Relaxed structures from a DFT study of Cu on Ga's site at the Ga core of the perfect 60° dislocation in GaAs (F-43m)

They can include metastable forms and reference structures, such as a clean host or a free molecule. Learned potentials proposed many of the starting structures, and made any amorphous part.

The defect in the dipole's cell (As288CuGa287, charge -2), relaxed in r2SCAN:
576
Lattice="18.9511 -19.7375 -0.8986 22.6495 19.7375 0.508 0 0 16.0337" pbc="T T T"
As 24.841 -0.421 -0.217
Ga 27.091 0.475 -0.186
As 23.018 -3.704 0.011
Ga 18.336 -2.88 -0.002
Ga 25.326 -2.856 0.023
Ga 23.18 -6.166 0.142
As 16.099 -3.754 0.086
As 20.647 -16.859 0.209
Ga 23.024 -16.024 0.206
As 23.189 -13.556 0.236
As 25.607 -10.27 0.231
Ga 20.924 -9.452 0.223
As 20.873 -6.991 0.163
As 27.956 -6.912 0.209
Ga 16.264 -6.196 0.224
As 30.323 -3.424 0.199
Ga 16.105 -16.045 0.276
As 16.27 -13.586 0.331
Ga 25.553 -12.76 0.251
Ga 18.572 -12.745 0.268
As 18.621 -10.287 0.268
Ga 27.953 -9.426 0.27
Ga 30.297 -5.967 0.273
Ga 14.062 -9.486 0.389
As 14.009 -7.062 0.392
Ga 11.645 -3.018 0.417
As 11.14 -0.643 0.385
As 11.781 -10.3 0.515
Ga 32.851 -2.695 0.506
Ga 9.473 -6.371 0.623
As 40.449 -0.441 0.647
As 7.161 -7.05 0.727
As 9.471 -3.987 0.746
Ga 35.82 0.444 0.733
As 33.372 -0.268 0.831
Ga 5.169 -2.857 0.877
As 36.444 2.863 0.853
Ga 1.208 0.441 1.039
Ga 32.095 3.926 1.026
Ga 34.431 7.026 0.969
As 5.707 -0.439 1.073
Ga 8.133 0.332 1.068
As 8.822 2.746 1.139
As 32.125 6.327 1.07
As 29.976 2.855 1.174
Ga 27.565 7.079 1.24
Ga 29.813 10.277 1.166
Ga 11.359 3.456 1.266
As 11.316 6.008 1.25
Ga 13.654 6.931 1.327
As 13.658 9.452 1.275
As 27.519 9.5 1.258
Ga 16.006 10.274 1.347
As 16.068 12.759 1.349
Ga 25.332 13.587 1.342
Ga 25.471 3.721 1.434
As 18.408 6.153 1.409
As 25.319 6.176 1.355
Ga 20.719 6.979 1.406
As 20.672 9.442 1.377
Ga 22.978 10.278 1.353
As 23.028 12.737 1.381
Ga 18.428 13.557 1.393
As 18.628 16.019 1.449
As 25.502 16.041 1.42
As 14.445 -0.542 1.547
As 16.255 2.837 1.464
As 23.218 2.86 1.51
Ga 18.561 3.685 1.494
Ga 21 16.86 1.461
As 21.354 -0.44 1.746
Ga 16.676 0.387 1.669
Ga 23.614 0.414 1.733
As 28.35 -0.3 1.822
As 19.518 -3.716 2.024
Ga 21.795 -2.88 1.985
As 26.604 -3.653 2.063
Ga 14.932 -2.929 2.073
Ga 28.928 -2.685 2.113
Ga 19.534 -16.024 2.222
Ga 22.036 -12.734 2.242
As 22.09 -10.27 2.23
Ga 24.419 -9.45 2.224
As 17.419 -7.013 2.229
As 24.384 -6.979 2.161
Ga 19.697 -6.17 2.159
Ga 26.708 -6.122 2.187
As 17.204 -16.882 2.26
As 19.708 -13.565 2.264
Ga 15.177 -12.729 2.35
As 29.119 -10.309 2.293
Ga 17.481 -9.459 2.277
As 31.477 -6.874 2.306
As 15.199 -10.293 2.378
Ga 12.867 -6.267 2.414
Ga 33.859 -6.116 2.446
As 12.75 -3.853 2.4
Ga 10.632 -9.528 2.54
As 34.03 -3.64 2.482
As 10.611 -7.127 2.599
Ga 36.462 -2.862 2.561
As 37.023 -0.438 2.649
Cu 30.185 0.883 2.6
Ga 39.379 0.418 2.654
Ga 6.073 -6.209 2.756
Ga 8.46 -3.095 2.792
As 6.158 -3.776 2.856
Ga 35.452 3.791 2.88
As 2.271 -0.413 3.046
Ga 32.482 0.758 2.991
As 33.172 3.106 3.01
As 35.541 6.215 2.953
As 9.048 -0.726 3.095
Ga 4.648 0.437 3.077
As 5.204 2.866 3.107
Ga 7.652 3.624 3.138
Ga 28.825 3.85 3.101
Ga 30.977 7.101 3.085
As 30.96 9.509 3.146
As 7.761 6.117 3.162
As 28.709 6.275 3.202
Ga 10.14 6.9 3.234
As 12.669 2.709 3.309
As 24.115 9.452 3.349
Ga 12.489 10.336 3.258
Ga 26.397 10.301 3.282
As 26.425 12.74 3.331
Ga 13.146 0.237 3.429
As 26.63 2.881 3.419
Ga 14.991 3.64 3.425
As 14.88 6.126 3.356
As 21.888 6.156 3.415
Ga 17.211 6.968 3.4
Ga 24.173 6.999 3.36
As 17.182 9.445 3.362
Ga 19.513 10.264 3.381
As 19.573 12.73 3.398
Ga 21.902 13.564 3.396
Ga 24.431 16.89 3.441
As 19.77 2.859 3.525
Ga 22.051 3.696 3.498
As 22.098 16.023 3.461
As 17.899 -0.443 3.722
Ga 20.162 0.41 3.716
Ga 27.02 0.421 3.7
As 24.777 -0.436 3.784
As 23.01 -3.712 4.02
Ga 18.337 -2.878 4.007
Ga 25.314 -2.861 4.015
Ga 23.176 -6.171 4.149
As 16.1 -3.752 4.096
As 20.645 -16.859 4.22
Ga 23.023 -16.024 4.216
As 23.19 -13.556 4.245
As 25.609 -10.268 4.239
Ga 20.924 -9.453 4.232
As 20.869 -6.994 4.172
As 27.964 -6.905 4.211
Ga 16.266 -6.193 4.233
As 30.357 -3.399 4.176
Ga 16.123 -16.036 4.282
As 16.278 -13.582 4.337
Ga 25.554 -12.758 4.26
Ga 18.577 -12.742 4.277
As 18.621 -10.286 4.277
Ga 27.956 -9.42 4.277
Ga 30.307 -5.945 4.274
Ga 14.066 -9.48 4.397
As 14.011 -7.057 4.401
Ga 11.644 -3.019 4.426
As 11.138 -0.643 4.394
As 11.784 -10.285 4.523
Ga 32.935 -2.716 4.484
Ga 9.472 -6.373 4.631
As 7.16 -7.054 4.735
As 33.719 -0.353 4.739
As 40.427 -0.432 4.672
Ga 36.039 0.426 4.687
As 9.47 -3.988 4.754
Ga 5.169 -2.856 4.886
As 36.477 2.867 4.851
Ga 32.108 3.993 5.023
Ga 34.435 7.045 4.974
As 5.709 -0.439 5.083
Ga 8.134 0.332 5.077
Ga 1.195 0.441 5.058
Ga 30.454 0.76 5.114
As 8.823 2.746 5.148
As 29.874 3.14 5.146
As 32.121 6.38 5.076
Ga 27.579 7.045 5.234
Ga 29.812 10.272 5.173
Ga 11.359 3.457 5.275
As 11.316 6.009 5.259
Ga 13.654 6.932 5.336
As 13.658 9.453 5.283
As 27.526 9.476 5.264
Ga 25.476 3.725 5.396
As 18.409 6.153 5.418
As 25.32 6.176 5.359
Ga 20.719 6.979 5.413
As 20.672 9.442 5.386
Ga 16.005 10.279 5.358
Ga 22.979 10.277 5.361
As 23.029 12.736 5.39
As 16.064 12.764 5.362
Ga 18.424 13.561 5.406
Ga 25.332 13.588 5.351
As 25.503 16.041 5.43
As 16.255 2.837 5.473
As 23.225 2.86 5.516
Ga 18.561 3.686 5.504
As 18.623 16.024 5.467
Ga 20.995 16.867 5.475
As 14.445 -0.541 5.556
As 28.333 -0.309 5.723
Ga 16.676 0.388 5.679
As 21.358 -0.438 5.768
Ga 23.619 0.416 5.752
As 19.519 -3.716 6.034
Ga 21.796 -2.879 5.993
As 26.61 -3.643 6.06
Ga 14.932 -2.928 6.082
Ga 28.944 -2.701 6.083
Ga 19.536 -16.023 6.235
As 22.093 -10.266 6.238
Ga 24.423 -9.445 6.232
As 17.418 -7.016 6.238
As 24.391 -6.972 6.167
Ga 19.696 -6.171 6.168
Ga 26.718 -6.116 6.188
As 17.206 -16.882 6.273
As 19.71 -13.564 6.273
Ga 22.038 -12.731 6.251
As 29.12 -10.309 6.301
Ga 17.477 -9.463 6.286
As 31.476 -6.873 6.31
Ga 15.167 -12.741 6.354
As 15.194 -10.302 6.385
Ga 12.868 -6.265 6.423
As 12.749 -3.851 6.409
Ga 33.856 -6.111 6.464
As 34.02 -3.634 6.518
Ga 10.635 -9.524 6.551
As 10.612 -7.124 6.609
Ga 36.453 -2.858 6.581
Ga 32.441 0.666 6.593
As 37.012 -0.435 6.719
Ga 39.373 0.418 6.705
Ga 6.074 -6.211 6.764
Ga 8.459 -3.095 6.801
As 6.157 -3.777 6.865
Ga 35.415 3.762 6.863
As 35.529 6.194 6.949
As 33.134 3.026 6.965
As 9.047 -0.727 7.104
As 2.271 -0.414 7.057
Ga 4.648 0.437 7.086
As 5.205 2.866 7.117
Ga 7.653 3.624 7.147
Ga 30.986 7.114 7.105
Ga 28.775 3.872 7.175
As 7.761 6.117 7.17
As 28.716 6.292 7.238
Ga 10.14 6.901 7.242
As 30.96 9.518 7.161
As 12.669 2.71 7.318
Ga 12.489 10.337 7.264
Ga 26.4 10.295 7.283
As 26.426 12.735 7.336
Ga 13.146 0.237 7.438
As 26.598 2.914 7.431
Ga 14.992 3.64 7.434
As 14.881 6.127 7.364
As 21.889 6.157 7.423
Ga 17.212 6.969 7.409
Ga 24.174 6.995 7.368
As 17.182 9.446 7.371
As 24.117 9.449 7.357
Ga 19.513 10.264 7.391
As 19.573 12.73 7.408
Ga 21.902 13.563 7.404
As 19.774 2.859 7.533
Ga 22.055 3.699 7.502
As 22.098 16.023 7.469
Ga 24.432 16.889 7.451
As 17.897 -0.444 7.733
Ga 20.159 0.41 7.728
Ga 27.12 0.506 7.677
As 24.872 -0.415 7.779
As 23.023 -3.7 8.026
Ga 18.336 -2.879 8.016
Ga 25.333 -2.854 8.02
As 16.1 -3.754 8.104
As 20.648 -16.859 8.231
Ga 23.025 -16.023 8.226
As 25.609 -10.269 8.247
Ga 20.925 -9.45 8.239
As 20.876 -6.988 8.18
As 27.96 -6.909 8.218
Ga 16.265 -6.195 8.242
Ga 23.184 -6.163 8.155
As 30.331 -3.418 8.18
Ga 16.104 -16.043 8.282
As 16.269 -13.585 8.344
As 23.19 -13.556 8.254
Ga 25.554 -12.759 8.269
Ga 18.572 -12.743 8.283
As 18.621 -10.286 8.285
Ga 27.955 -9.425 8.285
Ga 30.302 -5.964 8.28
Ga 14.064 -9.486 8.404
As 14.01 -7.061 8.409
Ga 11.644 -3.018 8.435
As 11.137 -0.642 8.403
As 11.782 -10.296 8.53
Ga 32.863 -2.705 8.5
Ga 9.473 -6.371 8.641
As 7.161 -7.05 8.746
As 40.444 -0.44 8.695
As 33.406 -0.269 8.667
Ga 35.845 0.444 8.682
As 9.471 -3.987 8.763
As 36.442 2.864 8.847
Ga 5.168 -2.858 8.895
Ga 32.142 3.942 9.004
Ga 34.437 7.031 8.975
As 5.706 -0.439 9.094
Ga 8.132 0.332 9.086
Ga 1.205 0.441 9.073
As 32.129 6.339 9.076
As 8.822 2.746 9.156
As 29.897 3.119 9.182
Ga 29.813 10.278 9.187
Ga 11.358 3.457 9.283
As 11.316 6.008 9.267
Ga 13.653 6.932 9.344
Ga 27.57 7.069 9.254
As 13.658 9.453 9.29
As 27.522 9.492 9.277
Ga 25.461 3.73 9.434
As 18.41 6.153 9.427
As 25.32 6.18 9.373
Ga 20.721 6.979 9.424
As 20.673 9.442 9.396
Ga 16.005 10.277 9.367
Ga 22.981 10.275 9.37
As 23.029 12.735 9.399
As 16.066 12.762 9.372
Ga 18.426 13.559 9.416
Ga 25.334 13.582 9.359
As 25.502 16.038 9.439
As 16.257 2.838 9.482
As 23.219 2.858 9.527
Ga 18.565 3.686 9.513
As 18.624 16.021 9.478
Ga 20.996 16.861 9.486
As 14.445 -0.541 9.564
Ga 16.675 0.388 9.688
Ga 23.649 0.417 9.739
As 21.381 -0.436 9.765
As 28.276 -0.354 9.787
As 19.523 -3.713 10.041
Ga 21.802 -2.878 10.001
As 26.611 -3.647 10.075
Ga 14.932 -2.929 10.09
Ga 28.962 -2.755 10.126
Ga 30.261 0.916 10.096
Ga 19.527 -16.025 10.239
As 22.092 -10.266 10.246
Ga 24.423 -9.446 10.24
As 17.421 -7.013 10.245
As 24.391 -6.971 10.177
Ga 19.699 -6.168 10.176
Ga 26.72 -6.123 10.199
As 17.191 -16.885 10.273
As 19.706 -13.565 10.28
Ga 22.035 -12.732 10.258
As 29.119 -10.309 10.309
Ga 17.479 -9.461 10.294
As 31.475 -6.874 10.319
Ga 15.173 -12.735 10.365
As 15.197 -10.298 10.394
Ga 12.868 -6.268 10.431
As 12.75 -3.853 10.417
Ga 33.853 -6.105 10.466
As 34.009 -3.622 10.509
Ga 10.636 -9.528 10.558
As 10.612 -7.127 10.617
Ga 36.442 -2.855 10.582
As 36.935 -0.421 10.682
Ga 39.325 0.419 10.686
Ga 6.074 -6.211 10.775
Ga 8.46 -3.095 10.81
Ga 32.561 0.722 10.793
As 6.159 -3.778 10.873
Ga 35.452 3.779 10.879
As 33.164 3.08 10.997
As 35.534 6.205 10.962
As 9.049 -0.727 11.112
As 2.271 -0.415 11.073
Ga 4.648 0.437 11.099
As 5.204 2.866 11.127
Ga 30.999 7.098 11.108
Ga 7.653 3.624 11.156
Ga 28.772 3.905 11.209
As 7.761 6.117 11.179
As 28.715 6.313 11.25
As 30.965 9.506 11.165
As 12.669 2.709 11.326
Ga 10.14 6.9 11.25
Ga 12.489 10.335 11.273
Ga 26.4 10.295 11.302
As 26.427 12.735 11.348
Ga 13.146 0.237 11.446
Ga 14.992 3.64 11.441
As 14.88 6.127 11.372
As 21.89 6.154 11.433
Ga 17.211 6.969 11.417
Ga 24.174 6.995 11.384
As 17.181 9.447 11.381
As 24.117 9.448 11.368
Ga 19.513 10.264 11.4
As 19.572 12.73 11.419
Ga 21.902 13.563 11.414
As 19.776 2.858 11.543
As 26.606 2.911 11.453
Ga 22.057 3.696 11.521
As 22.096 16.022 11.482
Ga 24.43 16.888 11.459
As 17.906 -0.442 11.736
Ga 20.173 0.41 11.73
As 24.832 -0.429 11.802
Ga 27.062 0.493 11.756
As 23.021 -3.703 12.037
Ga 18.338 -2.878 12.024
Ga 25.332 -2.863 12.04
As 16.101 -3.753 12.111
As 20.637 -16.86 12.236
Ga 23.018 -16.025 12.233
Ga 20.925 -9.45 12.248
As 20.875 -6.989 12.188
As 27.959 -6.911 12.231
Ga 16.266 -6.195 12.25
Ga 23.183 -6.165 12.166
As 30.34 -3.425 12.212
Ga 16.113 -16.042 12.294
As 23.187 -13.557 12.262
Ga 25.552 -12.76 12.277
Ga 18.573 -12.743 12.293
As 18.621 -10.286 12.293
As 25.607 -10.269 12.256
Ga 27.955 -9.427 12.295
Ga 30.304 -5.974 12.296
As 16.271 -13.585 12.354
Ga 14.064 -9.485 12.414
As 14.011 -7.06 12.417
Ga 11.644 -3.02 12.442
As 11.139 -0.644 12.411
As 11.783 -10.294 12.54
Ga 32.883 -2.729 12.517
Ga 9.473 -6.374 12.649
As 40.396 -0.43 12.693
Ga 35.897 0.436 12.719
As 7.162 -7.057 12.753
As 9.47 -3.989 12.771
As 33.495 -0.312 12.767
Ga 5.171 -2.857 12.902
As 36.457 2.863 12.865
Ga 32.134 3.951 13.044
Ga 34.437 7.033 12.991
As 5.715 -0.44 13.1
Ga 8.138 0.333 13.094
Ga 1.177 0.441 13.075
As 32.127 6.347 13.095
As 8.824 2.747 13.164
As 29.889 3.133 13.211
Ga 29.816 10.269 13.194
Ga 11.36 3.457 13.291
As 11.317 6.009 13.275
Ga 27.575 7.054 13.286
As 13.658 9.454 13.3
As 27.525 9.482 13.291
As 18.409 6.151 13.434
As 25.321 6.176 13.387
Ga 13.654 6.932 13.352
Ga 20.719 6.977 13.431
As 20.673 9.44 13.402
Ga 16.003 10.283 13.375
Ga 22.979 10.275 13.378
As 23.03 12.733 13.406
As 16.06 12.773 13.38
Ga 18.422 13.566 13.423
Ga 25.333 13.587 13.365
As 25.505 16.039 13.445
As 16.255 2.837 13.489
As 23.23 2.859 13.542
Ga 18.561 3.684 13.52
Ga 25.48 3.726 13.473
As 18.611 16.032 13.485
Ga 20.985 16.867 13.492
As 14.446 -0.542 13.57
Ga 16.677 0.387 13.692
As 21.372 -0.437 13.778
As 28.268 -0.344 13.831
Ga 23.638 0.418 13.773
As 19.522 -3.714 14.049
Ga 21.799 -2.878 14.012
As 26.609 -3.645 14.092
Ga 14.932 -2.929 14.097
Ga 28.959 -2.746 14.149
Ga 30.258 0.926 14.127
As 24.39 -6.971 14.187
Ga 19.698 -6.169 14.185
Ga 26.719 -6.122 14.212
As 17.189 -16.885 14.289
Ga 19.526 -16.026 14.25
As 19.706 -13.565 14.29
Ga 22.035 -12.733 14.267
As 22.092 -10.266 14.255
As 29.119 -10.31 14.319
Ga 17.479 -9.461 14.303
Ga 24.423 -9.446 14.25
As 17.42 -7.014 14.254
As 31.474 -6.876 14.335
Ga 15.173 -12.734 14.375
As 15.197 -10.298 14.403
Ga 12.868 -6.267 14.439
As 12.75 -3.853 14.425
Ga 33.851 -6.104 14.483
As 34.002 -3.619 14.544
Ga 10.636 -9.528 14.569
As 10.613 -7.127 14.625
Ga 36.436 -2.852 14.599
As 36.922 -0.418 14.741
Ga 39.318 0.419 14.716
Ga 6.074 -6.21 14.78
Ga 8.461 -3.095 14.817
Ga 32.549 0.729 14.83
As 6.159 -3.777 14.881
Ga 35.457 3.78 14.893
As 33.175 3.082 15.018
As 35.536 6.206 14.974
As 9.049 -0.727 15.121
As 2.275 -0.416 15.063
Ga 4.65 0.438 15.097
As 5.204 2.866 15.131
Ga 30.992 7.1 15.13
Ga 7.653 3.624 15.162
As 7.76 6.116 15.187
As 30.965 9.507 15.176
As 12.669 2.709 15.334
Ga 28.836 3.86 15.327
As 28.722 6.283 15.274
Ga 10.14 6.899 15.258
Ga 12.489 10.333 15.283
Ga 26.395 10.305 15.304
Ga 14.991 3.64 15.45
As 14.88 6.127 15.38
As 21.886 6.156 15.44
Ga 17.211 6.967 15.423
Ga 24.171 6.996 15.394
As 17.182 9.445 15.385
As 24.115 9.45 15.375
Ga 19.513 10.263 15.405
As 19.574 12.729 15.42
As 26.425 12.742 15.353
Ga 21.903 13.563 15.418
Ga 13.147 0.237 15.453
As 19.77 2.858 15.548
As 26.634 2.901 15.478
Ga 22.051 3.697 15.527
As 22.099 16.021 15.48
Ga 24.433 16.888 15.463
As 17.896 -0.445 15.743
Ga 20.158 0.409 15.737
